Formula & Symmetry & Functional & Result \\
\hline
Ga$_2$SnZn$_2$ & I4/mmm, tetragonal & r²SCAN & energy of formation 0.12 eV/atom \\
C4H10N4O2 & P-1 & r2SCAN+rVV10 shifted to the HSE06 gap & refractive index at 589 nm (at 50° from c) 1.56; refractive index at 589 nm (at 52° from c) 1.60; refractive index at 589 nm (at 34° from b) 1.71 \\